crystal & theory & mean surface energy of the equilibrium shape [J/m²] & share of the equilibrium shape on its main form of face [%] & flatness of the equilibrium shape & elongation of the equilibrium shape & sphericity of the equilibrium shape & formation energy of a 5 nm particle [eV per atom] \\
\hline
tetragonal ZrOS & r2SCAN & 0.74 & 50 & 2 & 1 & 0.80 & -2.672 \\